Ba2GaSnAs (space group P21/m)
functional: HSE06
calculated band gap: 0.27 eV

ordered In0.25Ga0.25Al0.5Sb (space group I-4), Si_{In}, 1 of 5 replaced
functional: r2SCAN
lattice constant a: 6.246 Å
lattice constant c: 12.52 Å
mean distance from the doped site to its 4 nearest neighbours: 2.646 Å
change in volume per atom: -0.283 %

ScLa5As2S (space group Cm)
functional: r2SCAN+rVV10
volume: 28.6 Å³ per atom

ZrSnS4 (space group P21), V substituting for Zr, 1 in 4
functional: PBEsol
remark: doubtful
calculated widest gap near the Fermi level: 0.309 eV

Zr2S3Se (space group Pmn21)
functional: r2SCAN
remark: doubtful: it includes the strain energy of another functional's geometry
formation energy: -1.76 eV per atom

ZrLaSbO6 (space group P312), N_{O}, doped with 16.7% nitrogen
functional: r2SCAN
calculated widest gap near the Fermi level: 1.486 eV
calculated gap between filled and empty levels: 1.486 eV

Pt9Zr2Y (space group P4/mmm), Hf_{Zr}, 1 of 4 replaced
functional: r2SCAN
lattice constant a: 4.044 Å
lattice constant c: 12.13 Å
mean distance from the doped site to its 12 nearest neighbours: 2.834 Å
change in volume per atom: -0.185 %

Nb3WC4 (space group R-3m)
functional: r2SCAN+SOC
remark: doubtful: it includes the strain energy of another functional's geometry
formation energy: -0.46 eV per atom

ordered Hg0.4Zn0.6S0.8Se0.2 (space group I-4m2), (100) surface, 5.9-Å-thick slab
functional: LDA
calculated smallest direct gap: 1.555 eV

AlPdPt2 (space group P4/mbm), Ga_{Al}, 1 of 8 replaced
functional: r2SCAN+SOC
substitution energy: 0.84 eV

magnesium titanium trioxide (MgTiO3) (space group P-1), (100) surface, 15.1-Å-thick slab
functional: rigid-ion Morse (force field)
surface energy: 0.79 J/m²

TaIrCo (space group P63/mmc), (10-10) surface, 11.0 Å film
functional: HISS+SOC
density of states within about 0.2 eV of the Fermi level: 0.321 states/eV per atom

AlGa4In (space group C2/m), (010) surface, 9.6-Å-thick slab
functional: r2SCAN
remark: doubtful
density of states within about 0.2 eV of the Fermi level: 0.300 states/eV per atom

Cu5Pd6Ge (space group Cmmm), (010) surface, 6.3-Å-thick slab
functional: HSE06
calculated band gap: 0.00 eV

InNi2La (space group Pmma), Ag_{In}, 1 of 8 replaced
functional: r2SCAN
density of states within about 0.4 eV of the Fermi level: 0.662 states/eV per atom

ordered Sc4Sn0.5Ge1.5N (space group Amm2)
functional: PBEsol
volume: 18.3 Å³ per atom

AuRu2Nb2 (space group P4/mbm)
functional: r2SCAN+rVV10
density of states within about 0.4 eV of the Fermi level: 0.603 states/eV per atom

MgLaIrGe2 (space group I-4m2), (100) surface, 10.4 Å film
functional: r2SCAN+SOC
remark: doubtful: it includes the strain energy of another functional's geometry
surface energy: 1.34 J/m²

GaIn2As3 (space group Cmc21), (100) surface, 8.2-Å-thick slab
functional: PBEsol
calculated smallest direct gap: 1.151 eV

Ag2SrTe2 (space group I4/mmm), (100) surface, 6.3-Å-thick slab
functional: HSE06
remark: doubtful: it includes the strain energy of another functional's geometry
surface energy: 0.70 J/m²

AlW4Nb5 (space group P4/mmm), neutral Vac_{W} (14-fold site), 40-atom supercell, referenced to the pure elements
functional: HSE06
remark: doubtful: it includes the strain energy of another functional's geometry
formation energy: 3.12 eV

GaScMgS4 (space group Imma), Te_{S} (next to 1 Ga, 1 Mg and 2 Sc), 1 of 16 replaced
functional: HSE06
calculated widest gap near the Fermi level: 0.838 eV
calculated gap between filled and empty levels: 0.838 eV

Al4NiLa2Ge2 (space group I4/mmm), (100) surface, 8.5-Å-thick slab
functional: HISS+SOC
calculated band gap: 0.00 eV

Ni3CuAl4 (space group Im-3m)
functional: optPBE-vdW
density of states within about 0.4 eV of the Fermi level: 0.355 states/eV per atom

Zn3Sr3Si2Ge (space group R32)
functional: HSE06
longitudinal speed of sound in a polycrystal: 4.787 km/s
transverse speed of sound in a polycrystal: 2.935 km/s
elastic Debye temperature: 331.7 K

Al4Co5Fe, (110) film, t ≈ 8 Å, outermost Al atoms replaced with Ga
functional: vdW-DF2
magnetic moment: 0.49 μB per atom

Ta2ZrSi2 (space group P4/mbm)
functional: HSE06
remark: doubtful: it includes the strain energy of another functional's geometry
formation energy: -0.75 eV per atom

Ba2SnTiO6 (space group Fm-3m)
functional: r2SCAN
calculated widest gap near the Fermi level: 3.403 eV
calculated gap between filled and empty levels: 3.403 eV

CaRhGa3 (space group I4mm), Si substituting for Ga (8-fold site), 1 in 15
functional: HSE06
substitution energy: -0.07 eV

FeGeOS (space group P212121), (010) surface, 7.2-Å-thick slab
functional: r2SCAN
remark: doubtful
work function: 4.84 eV

ordered Si0.5Sn0.5 (space group P4322)
functional: GW (G0W0 from r2SCAN)
calculated smallest direct gap: 0.467 eV

In5Ga2AsSb6 (space group Cm), neutral Ga vacancy (next to 4 Sb), 42-atom cell
functional: PBEsol
remark: doubtful: the moment doesn't fit the electron count, so bands are partly filled on this k-mesh
net spin moment of the cell: 0.758 μB
largest spin moment on one atom: 0.088 μB